Calculated properties

We ran RPBE on the (010) surface plane of GeSiW (No. 65) (4.0 Å film) and found that its mean density of states in a window of roughly ±0.2 eV centred on EF is 0.983 states/eV per atom.

When a neutral Zr vacancy (site 1 of 3) in HfZr5N6 (P-6m2) (36-atom cell) is calculated with PBE, the mean density of states in a window of roughly ±0.4 eV centred on EF is 0.273 states/eV per atom.